Simulation summary

At the rev-vdW-DF2 level, TaWRu3 (Cmcm) (remark: doubtful: it includes the strain energy of another functional's geometry) shows a formation energy of -0.03 eV/atom.

At the DFT (LDA) level, CSn3 (P3m1) (remark: doubtful: it includes the strain energy of another functional's geometry) shows a formation energy of 0.53 eV/atom.